Computed values

Within r²SCAN, the (130) facet of Be₃Ta₂ in Cmcm is found to have a work function φ of 4.45 eV.
The (011̄5) facet of Bi₃Se₂ in R3̄m was studied in r²SCAN+rVV10, where its work function φ equals 4.24 eV.